Simulation summary

At the r²SCAN level, Cd substituting for Al at the Σ7 (321)[$\bar{1}$11] symmetric tilt grain boundary in fcc Al (one Cd atom per 0.30 nm² of boundary, pulled along its normal at 0 K with the lateral lattice held, 52-site bicrystal 4.9 Å across at its narrowest with boundaries 14 Å apart, strain counted from the clean bicrystal's length, tension positive) shows a normal traction at 13.5% strain of 5.6 GPa, a normal traction at 18% strain of 6.0 GPa and a normal traction at 21% strain of 6.9 GPa.
At the r²SCAN level, a perfect crystal of hcp Ru (pulled normal to (10-13) at 0 K with the lateral lattice held and no shear, in its smallest cell, which allows no slip, tension positive) shows a normal traction at 0% strain of -0.1 GPa, a normal traction at 3% strain of 16.9 GPa, a normal traction at 6% strain of 29.6 GPa, a normal traction at 9% strain of 38.2 GPa, a normal traction at 12% strain of 40.7 GPa and a normal traction at 12.75% strain of 40.2 GPa.
According to PBEsol, defect-free fcc Ir (pulled normal to (210) at 0 K with the lateral lattice held and no shear, in its smallest cell, which allows no slip, tension positive) has a normal traction at 18% strain of 50.4 GPa, a normal traction at 21% strain of 50.4 GPa, a normal traction at 24% strain of 50.5 GPa, a normal traction at 27% strain of 50.6 GPa, a normal traction at 30% strain of 50.7 GPa and a normal traction at 30.75% strain of 50.7 GPa.
At the PBEsol level, a perfect crystal of fluorite NiSi2 (pulled normal to (111) at 0 K with the lateral lattice held and no shear, in its smallest cell, which allows no slip, tension positive) shows a normal traction at 48% strain of 29.7 GPa.